First-principles data

polar orthorhombic HfO₂ [Pca2₁, No. 29], Si–vacancy defect pair (SiHf–VO), charge -3, spin 1/2, on the O site with 3 Hf at a mean 2.10 Å, about C1 symmetry, nucleus: O with 3 Hf at 2.06 to 2.11 Å, 2.93 Å from the atom with the most spin; r²SCAN on HSE06 geometries (remark: the electron may be partly the host's own; in a test radical the isotropic part was over 25% off the all-electron value); isotropic ¹⁷O hyperfine coupling a: -18.0 MHz; axial ¹⁷O hyperfine coupling b (A∥ = a + 2b): -1.52 MHz
C [Fd-3m], Al on C's site next to O on C's site, charge -2, spin 1/2, about C1 symmetry, nucleus: O with 1 C at 1.29 Å and 1 Al at 1.64 Å, part of the defect, 1.88 Å from the atom with the most spin; PBEsol on HSE06 geometries; isotropic ¹⁷O hyperfine coupling a: -163 MHz; axial ¹⁷O hyperfine coupling b (A∥ = a + 2b): -16.3 MHz; quadrupole coupling eQVzz/h of ¹⁷O: -9.09 MHz; net spin on the atom (in its Voronoi cell): 0.119 electrons
low quartz (SiO₂), Ge–Na defect pair (Ge(Si)–Naᵢ), charge 0, spin 1/2, about C1 symmetry, nucleus: O with 1 Si at 1.60 Å, 1 Ge at 1.85 Å and 1 Na at 2.19 Å, 1.85 Å from the atom with the most spin; r²SCAN on HSE06 geometries (remark: this charge is never the stable one; in a test radical the isotropic part was over 25% off the all-electron value); isotropic ¹⁷O hyperfine coupling a: -32.3 MHz; axial ¹⁷O hyperfine coupling b (A∥ = a + 2b): -4.87 MHz
beta-Ga2O3 [C2/m], Mg on Ga's site next to interstitial Ga, charge +1, spin 1/2, on the Ga site with 6 O at a mean 2.00 Å, about C1 symmetry, nucleus: O with 3 Ga at 1.85 to 1.97 Å, 2.94 Å from the atom with the most spin; DD-PBE0 on HSE06 geometries (remark: this charge is never the stable one); isotropic ¹⁷O hyperfine coupling a: -85.9 MHz; axial ¹⁷O hyperfine coupling b (A∥ = a + 2b): -12.7 MHz; quadrupole coupling eQVzz/h of ¹⁷O: 5.85 MHz; net spin on the atom (in its Voronoi cell): 0.084 electrons
MgO [Fm3̄m, No. 225], B–N defect pair (BMg–NO), charge -1, spin 1/2, about Cs symmetry, nucleus: O with 5 Mg at 1.97 to 2.05 Å, 2.89 Å from the atom with the most spin; r²SCAN on HSE06 geometries (remark: this charge is never the stable one; in a test radical the isotropic part was over 25% off the all-electron value); isotropic ¹⁷O hyperfine coupling a: -37.3 MHz; axial ¹⁷O hyperfine coupling b (A∥ = a + 2b): -4.58 MHz
anatase TiO₂ [I4₁/amd, No. 141], Mn-on-Ti substitution (MnTi), charge -1, spin 2, about D2d symmetry, nucleus: O with 2 Ti at 1.85 to 1.92 Å and 1 Mn at 2.02 Å, 2.02 Å from the atom with the most spin, mean of 4 alike; PBEsol on HSE06 geometries; isotropic ¹⁷O hyperfine coupling a: -10.1 MHz; axial ¹⁷O hyperfine coupling b (A∥ = a + 2b): -0.56 MHz; quadrupole coupling eQVzz/h of ¹⁷O: -1.69 MHz; net spin on the atom (in its Voronoi cell): 0.042 electrons
alpha-Al₂O₃, Ca–H defect pair (Ca(Al)–Hᵢ), charge -1, spin 1/2, about C1 symmetry, nucleus: O with 4 Al at 1.86 to 1.98 Å and 1 H at 2.06 Å, 2.06 Å from the atom with the most spin, the higher in isotropic coupling's size of 2 such; r²SCAN on HSE06 geometries (remark: this charge is never the stable one; in a test radical the isotropic part was over 25% off the all-electron value); isotropic ¹⁷O hyperfine coupling a: -39.4 MHz; axial ¹⁷O hyperfine coupling b (A∥ = a + 2b): -8.99 MHz
baddeleyite (ZrO₂), Sc–Ta defect pair (ScZr–TaZr), charge +1, spin 1/2, about C1 symmetry, nucleus: O with 1 Sc at 2.06 Å and 2 Zr at 2.07 to 2.12 Å, 2.84 Å from the atom with the most spin; r²SCAN on HSE06 geometries (remark: in a test radical the isotropic part was over 25% off the all-electron value); isotropic ¹⁷O hyperfine coupling a: -10.2 MHz; axial ¹⁷O hyperfine coupling b (A∥ = a + 2b): -10.2 MHz
HfZrO4 [Pc], Sb on Hf's site, polar orthorhombic phase, Hf and Zr in alternate (001) planes, charge 0, spin 1/2, about C1 symmetry, nucleus: O with 2 Zr at 2.11 to 2.23 Å, 1 Hf at 2.19 Å and 1 Sb at 2.33 Å, 2.33 Å from the atom with the most spin; DD-PBE0 on HSE06 geometries (remark: this charge is never the stable one); isotropic ¹⁷O hyperfine coupling a: -50.2 MHz; axial ¹⁷O hyperfine coupling b (A∥ = a + 2b): -14.5 MHz; quadrupole coupling eQVzz/h of ¹⁷O: -2.20 MHz; net spin on the atom (in its Voronoi cell): 0.098 electrons
hafnon (HfSiO₄), Ge-on-Hf substitution (GeHf), charge +1, spin 1/2, about C1 symmetry, nucleus: O with 1 Si at 1.57 Å and 1 Hf at 2.08 Å, 2.56 Å from the atom with the most spin; PBEsol on HSE06 geometries; isotropic ¹⁷O hyperfine coupling a: -8.75 MHz; axial ¹⁷O hyperfine coupling b (A∥ = a + 2b): -18.1 MHz; net spin on the atom (in its Voronoi cell): 0.115 electrons
wurtzite ZnO [P6₃mc, No. 186], Ir-on-Zn substitution (IrZn), charge +1, spin 1, about Cs symmetry, nucleus: O with 4 Zn at 1.96 to 1.97 Å, 5.11 Å from the atom with the most spin, mean of 2 alike; DD-PBE0 on HSE06 geometries; isotropic ¹⁷O hyperfine coupling a: -2.70 MHz; axial ¹⁷O hyperfine coupling b (A∥ = a + 2b): -0.46 MHz; quadrupole coupling eQVzz/h of ¹⁷O: -0.17 MHz; net spin on the atom (in its Voronoi cell): 0.005 electrons
zinc-blende GaP, O–vacancy defect pair (OP–VGa), charge -1, spin 1/2, about C1 symmetry, nucleus: O with 3 Ga at 1.99 Å, part of the defect, 4.23 Å from the atom with the most spin; DD-PBE0 on HSE06 geometries; isotropic ¹⁷O hyperfine coupling a: 0.19 MHz; axial ¹⁷O hyperfine coupling b (A∥ = a + 2b): -0.24 MHz; quadrupole coupling eQVzz/h of ¹⁷O: 7.44 MHz; net spin on the atom (in its Voronoi cell): 0.002 electrons
hexagonal La₂O₃ [P3̄m1, No. 164], Sb-on-La substitution (SbLa), charge -1, spin 1/2, about Cs symmetry, nucleus: O with 1 Sb at 2.04 Å and 3 La at 2.44 to 2.46 Å, 2.04 Å from the atom with the most spin; HSE06 (remark: this charge is never the stable one); isotropic ¹⁷O hyperfine coupling a: -8.25 MHz; axial ¹⁷O hyperfine coupling b (A∥ = a + 2b): -6.93 MHz; quadrupole coupling eQVzz/h of ¹⁷O: -4.28 MHz; field-gradient asymmetry η: 0.04; net spin on the atom (in its Voronoi cell): 0.051 electrons; net s spin on the atom (in its PAW sphere): 0.001 electrons
rutile GeO₂, Zn-on-Ge substitution (ZnGe), charge +1, spin 3/2, about C2h symmetry, nucleus: O with 2 Ge at 1.93 to 1.95 Å and 1 Zn at 2.06 Å, with the most spin, mean of 2 alike; r²SCAN on HSE06 geometries (remark: in a test radical the isotropic part was over 25% off the all-electron value); isotropic ¹⁷O hyperfine coupling a: -23.3 MHz; axial ¹⁷O hyperfine coupling b (A∥ = a + 2b): -26.5 MHz
tetragonal SrTiO₃, Cr-on-Ti substitution (CrTi), charge 0, spin 1, about C1 symmetry, nucleus: O with 1 Ti at 1.92 Å, 1 Cr at 1.96 Å and 2 Sr at 2.68 to 2.69 Å, 1.96 Å from the atom with the most spin; HSE06 (remark: some of the distortion may be the host's own); isotropic ¹⁷O hyperfine coupling a: 1.65 MHz; axial ¹⁷O hyperfine coupling b (A∥ = a + 2b): 1.98 MHz; quadrupole coupling eQVzz/h of ¹⁷O: -3.02 MHz; field-gradient asymmetry η: 0.03; net spin on the atom (in its Voronoi cell): 0.030 electrons; net p spin on the atom (in its PAW sphere): 0.013 electrons
bixbyite In₂O₃ [Ia3̄, No. 206], Mg–Mg defect pair (MgIn–MgIn), charge -1, spin 1/2, on the In site with 6 O at a mean 2.18 Å and the In site with 6 O at a mean 2.19 Å, about C1 symmetry, nucleus: O with 1 Mg at 2.10 Å and 3 In at 2.17 to 2.24 Å, 2.62 Å from the atom with the most spin; r²SCAN on HSE06 geometries (remark: this charge is never the stable one; in a test radical the isotropic part was over 25% off the all-electron value); isotropic ¹⁷O hyperfine coupling a: -25.3 MHz; axial ¹⁷O hyperfine coupling b (A∥ = a + 2b): -21.0 MHz
cubic Y2O3 [Ia-3], Ge on Y's site next to N on O's site, charge +1, spin 1/2, on the Y site with 6 O at a mean 2.28 Å, about C1 symmetry, nucleus: O with 4 Y at 2.19 to 2.31 Å, 4.69 Å from the atom with the most spin; r²SCAN on HSE06 geometries (remark: in a test radical the isotropic part was over 25% off the all-electron value); isotropic ¹⁷O hyperfine coupling a: -3.52 MHz; axial ¹⁷O hyperfine coupling b (A∥ = a + 2b): -1.52 MHz
ZrSiO₄ [I4₁/amd, No. 141], P–vacancy defect pair (PSi–VZr), charge 0, spin 1/2, about C1 symmetry, nucleus: O with 1 Si at 1.61 Å and 2 Zr at 2.15 to 2.28 Å, 2.75 Å from the atom with the most spin; r²SCAN on HSE06 geometries (remark: this charge is never the stable one; in a test radical the isotropic part was over 25% off the all-electron value); isotropic ¹⁷O hyperfine coupling a: -2.70 MHz; axial ¹⁷O hyperfine coupling b (A∥ = a + 2b): -5.60 MHz
rutile SnO₂ [P4₂/mnm, No. 136], In–Sb defect pair (InSn–SbSn), charge +1, spin 1/2, about Cs symmetry, nucleus: O with 2 Sn at 2.15 to 2.17 Å and 1 In at 2.28 Å, with the most spin; DD-PBE0 on HSE06 geometries; isotropic ¹⁷O hyperfine coupling a: -51.5 MHz; axial ¹⁷O hyperfine coupling b (A∥ = a + 2b): -131 MHz; quadrupole coupling eQVzz/h of ¹⁷O: -13.5 MHz; net spin on the atom (in its Voronoi cell): 0.893 electrons